Simulation summary

Compound  Space group  Theory  Result
ZrBaNaF$_{7}$  Pnma, #62  r2SCAN  mean Bader basin volume (Na) 8.2 Å³; mean Bader basin volume (Ba) 22.6 Å³; mean Bader basin volume (Zr) 9.6 Å³; mean Bader basin volume (F) 14.1 Å³
Sn$_{2}$Pt$_{2}$Rh$_{4}$B  I4/mmm, #139  r2SCAN  states at Fermi level with spin-orbit coupling 0.56 per eV per atom